First-principles data

rhombohedral Na3Ce3TiS8 (R-3m) by r2SCAN => volume 24.9 Å³/atom
triclinic C16H18N4O4 (P-1) by r²SCAN+rVV10 shifted to the HSE06 gap => refractive index at 589 nm (at 51° from a) 1.50, refractive index at 589 nm (at 30° from b) 1.78, refractive index at 589 nm (at 40° from a) 2.17
trigonal Ba3In2SnBi6 (P-3m1) by r²SCAN+rVV10 => mean Bader basin volume (Ba) 30.3 Å³, mean Bader basin volume (In) 39.2 Å³, mean Bader basin volume (Sn) 28.1 Å³, mean Bader basin volume (Bi) 40.2 Å³
rhombohedral CsGdS2 (R-3m) by HSE06 => theoretical least direct gap 3.13 eV